When the Sr2Cu2CoO2S2(103) surface (#139) (terminated by a half-occupied layer of OS2 over Cu) is calculated with r2SCAN meta-GGA, the atom-projected moment m of the Co atoms closest to the surface is 2.21 Bohr magnetons.